Simulation summary

According to r2SCAN+rVV10, Ta/Cu(100), single adatom at a close-packed step (remark: the adatom is metastable, as it's lower once it enters or rearranges the surface; functionals disagree on its spin) has a distance to the nearest Cu atom at the step's foot of 2.47 Å, a Bader charge at the step's foot of 0.79 e and an absolute Hirshfeld spin moment at the foot of the step of 1.16 μB.